Computed values

According to PBE+D3(BJ), the (010) surface of Cu2SnS3 (space group Cc) (11.6 Å film) (remark: doubtful: it includes the strain energy of another functional's geometry) has a surface energy of 0.7 J/m².
At the PBEsol level, the (110) surface of cubic CoFe (space group Pm-3m) (15.4-Å-thick slab) (remark: doubtful: the cells may differ in a second way, such as a distortion that only some of them made, so their differences needn't come from the stated change) shows a surface energy of 0.9 J/m².
At the PBE level, the (11-20) surface of rhombohedral MnSe5Zn4 (space group R3m) (6.1-Å-thick slab) shows a surface energy of 0.3 J/m².
According to PBE, the (010) surface of orthorhombic GeSi5W3 (space group Fmm2) (13.8-Å-thick slab) has a surface energy of 2.3 J/m².
At the SevenNet-l3i5+D3(BJ) (machine-learned potential) level, the (100) surface of tetragonal YOCl (space group P4/nmm) (7.8 Å film) shows a surface energy of 0.9 J/m².
At the LDA level, the (100) surface of rutile-type iridium(IV) oxide (11.4-Å-thick slab) (remark: doubtful: it includes the strain energy of another functional's geometry) shows a surface energy of 2.6 J/m².
According to MACE-MPA-0+D3(BJ) (machine-learned potential), the (010) surface of orthorhombic digold trioxide (Au2O3) (space group Fdd2) (6.4-Å-thick slab) has a surface energy of 1.3 J/m².
At the AM05 level, the (11-20) surface of CuPt-ordered InGaP2 (space group R3m) (8.0 Å film) (remark: doubtful: it includes the strain energy of another functional's geometry) shows a surface energy of 0.6 J/m².
At the PBE level, the (11-20) surface of rhombohedral GePb (space group R-3m) (3.4-Å-thick slab) (remark: doubtful: it includes the strain energy of another functional's geometry) shows a surface energy of 0.4 J/m².
According to PET-OMat-S (machine-learned potential), the (100) surface of monoclinic Fe2InSb (space group P2_1) (10.0-Å-thick slab) has a surface energy of 0.4 J/m².
At the r2SCAN level, the (110) surface of zinc-blende tantalum(IV) carbide (6.7-Å-thick slab) (remark: doubtful: it includes the strain energy of another functional's geometry) shows a surface energy of 2.4 J/m². In the lab, TaC (phase not stated) shows a mean surface energy of 1.29 J/m² (1373 K).
According to PBEsol, the (100) surface of orthorhombic titanium orthosilicate (TiSiO4) (space group Cmmm) (6.3-Å-thick slab) (remark: doubtful: it includes the strain energy of another functional's geometry) has a surface energy of 0.6 J/m².
According to PBEsol, the (100) surface of orthorhombic AuCu (space group Pmmn) (5.6-Å-thick slab) has a surface energy of 1.5 J/m².
At the PBE+U level, the (0001) surface of hexagonal zinc metatitanate (9.2-Å-thick slab) (remark: doubtful: it includes the strain energy of another functional's geometry) shows a surface energy of 0.8 J/m².
According to PBE, the (11-20) surface of rhombohedral AuGaTe2 (space group R3m) (8.9-Å-thick slab) (remark: doubtful: it includes the strain energy of another functional's geometry) has a surface energy of 0.1 J/m².
At the PBEsol level, the (11-20) surface of ZrSiC2 (space group P63mc) (6.6 Å film) (remark: doubtful: the cells may differ in a second way, such as a distortion that only some of them made, so their differences needn't come from the stated change) shows a surface energy of 1.3 J/m².